Computed values

| Compound | Symmetry | System | measured | Functional | Result |
|---|---|---|---|---|---|
| potassium digermanate | R3 | - | - | DD-RSH-CAM with spin-orbit coupling | calculated DD-RSH-CAM E$_{g}$(min. direct) − E$_{g}$(fundamental) 0.00 eV |
| Ag$_{3}$CrO$_{4}$F | P$\bar{4}$3m | - | - | r²SCAN | calculated density 5.97 g cm⁻³; energy relative to competing phases 9 meV per atom; cohesive energy 3.86 eV atom⁻¹ |
| VCo | P4/mmm | - | - | PBE | maximum local magnetic moment 0.23 μ_B; magnetic polarization J 0.00 T; magnitude of the spin polarisation P at the Fermi energy 0.0 %; lowest energy among non-FM spin configurations, referenced to FM -1 meV per magnetic atom |
| Na$_{2}$CdS$_{2}$ | P$\bar{1}$ | - | - | r²SCAN | magnetization M 0.00 Bohr magnetons per atom |
| Rb2AuAlAs2 | P4_2/m, #84 | - | - | r²SCAN | calculated E$_{g}$ 1.69 eV |
| K$_{2}$NaMnF$_{6}$ | I4/m | - | - | r2SCAN+U | volume per atom 14.2 Å^3/atom |
| Mn$_{2}$Th$_{4}$P$_{3}$N$_{4}$ | I4/mmm | - | - | r²SCAN | maximum local magnetic moment 3.63 μ_B; magnetic polarization J 0.00 T; magnitude of the spin polarisation P at the Fermi energy 0.0 %; lowest energy among non-FM spin configurations, referenced to FM -440 meV per magnetic atom |
| rutile osmium dioxide | - | - | formation enthalpy = -294.6 kJ/mol (tetragonal, 298 K) | r²SCAN | formation energy from the elements -1.05 eV atom⁻¹ |
| RbNiF4 | P21/c | - | - | r2SCAN+U | formation energy from the elements -2.35 eV atom⁻¹ |
| RbPdF6 | R-3 | - | - | r²SCAN | magnetization M 0.12 Bohr magnetons per atom |
| cesium hexafluorophosphate | Pa$\bar{3}$ | - | - | r²SCAN | r2SCAN-calculated ε$_{inf}$ 1.87 |
| Sr$_{2}$Th$_{3}$Pa$_{2}$O$_{13}$ | R$\bar{3}$m | - | - | r²SCAN | r2SCAN-calculated ε$_{inf}$ 4.52 |
| Lu$_{2}$NiIrO$_{6}$ double perovskite | - | - | - | r2SCAN+U | formation energy from the elements -2.49 eV atom⁻¹ |
| Pb$_{3}$EuCl$_{8}$ | R$\bar{3}$m | - | - | r2SCAN+rVV10 | average potential for lithium uptake down to 1.5 V 2.06 V; specific capacity Q for Li at potentials ≥ 1.5 V 152 mAh/g; ΔV/V$_{0}$ after Li uptake to a lower cutoff of 1.5 V 0.0 % |
| Ag3Au2Ga5O10 | R3m | - | - | r²SCAN | calculated density 8.49 g cm⁻³; energy relative to competing phases 3 meV per atom; cohesive energy 4.29 eV atom⁻¹ |
| Rb$_{2}$Be$_{3}$(CN$_{2}$)$_{4}$ | C222 | - | - | r²SCAN | calculated density 2.41 g cm⁻³; energy relative to competing phases -36 meV per atom; cohesive energy 5.38 eV atom⁻¹ |
| rubidium cyanate | Ima2 | - | - | r²SCAN | volume per atom 18.2 Å^3/atom |
| LaAcFe2O6 | R-3 | - | - | r2SCAN+U | magnetization M 0.00 Bohr magnetons per atom |
| ordered Sr$_{0.5}$Ca$_{0.5}$MoO$_{3}$ | Pmc2$_{1}$ | - | - | r²SCAN | maximum local magnetic moment 0.84 μ_B; magnetic polarization J 0.00 T; magnitude of the spin polarisation P at the Fermi energy 0.0 % |
| CsMnPt$_{2}$ | I$\bar{4}$2d | - | - | PBE | calculated density 8.55 g cm⁻³; energy relative to competing phases 742 meV per atom; cohesive energy 3.47 eV atom⁻¹; DOS at the Fermi level 0.08 per eV per atom |
| K$_{3}$GaO$_{3}$ | C2/m | - | - | r2SCAN+rVV10 | formation energy from the elements -1.82 eV atom⁻¹ |
| CsMnHfSbTe2 | Cmcm | - | - | r2SCAN+rVV10 | formation energy from the elements -0.82 eV atom⁻¹ |
| LaZrAs | I4/mmm | without spin polarization | - | r²SCAN | volume per atom 24.9 Å^3/atom |
| CsPb$_{2}$InO$_{6}$ | Immm | - | - | HSE06 | calculated E$_{g}$ 2.51 eV |